Computed values

Task: estimate the r²SCAN result for an O atom (bonded to 1 In, 1 Ga and 1 Zn; to 2 In, 1 Ga and 1 Zn without the defect; 3.99 Å from the defect) at interstitial H (charge -1; as a hydroxyl; nearest metals Zn at 2.3 Å, Zn at 2.5 Å, In at 2.6 Å, In at 2.6 Å and Ga at 3.0 Å) in non-crystalline InGaZnO4 formed by cooling at 3 kelvin per picosecond (remark: not checked against measurements; a learned potential made the glass; it may ionize in a larger cell; metals trap two of the electrons, and in HSE06 such forms are almost never as stable as charge +1; without the cell's charged background, about 0.2 eV higher per unit of positive charge; with the core hole its sign may differ).
Answer: O 1s binding energy shift without final-state effects, relative to the O average in the defect-free film -0.26 eV and initial-state contribution to the O 1s binding energy shift, referenced to the same atom with no defect present -0.46 eV